Task: estimate the HSE06 result for a pair made of a N monovacancy and Y at the Al position in AlN (charge 0, spin 1/2, about Cs symmetry, nucleus: N with 4 Al at 1.92 to 1.93 Å and 1 Y at 2.85 Å, 2.85 Å from the atom with the most spin).
Answer: integrated p spin density inside the atomic PAW sphere 0.027 electrons